Within r²SCAN+rVV10 with HSE06 band edges, S vacancy in Mg2CdSeS2 (Cmc21) (remark: further charges may be stable) is found to have a zero-phonon line (ZPL) for hole capture at q = +1 of 1.86 eV, a relaxation energy for hole capture in charge state +1 of 1.18 eV, a mean energy of the phonons coupled to hole capture by a centre of charge +1 of 18 meV, a lower bound to the Huang-Rhys S factor for hole capture at a centre in charge state +1 of 64.3, a classical nonradiative hole-trapping barrier (defect charge +1 before capture) of 0.10 eV and an emission peak energy for radiative hole capture in charge state +1 of 0.69 eV.
Within HSE06 hybrid DFT, a random alloy of Hf0.75Ti0.25O2 (P21/c) is found to have a calculated electronic band gap of 4.4 eV.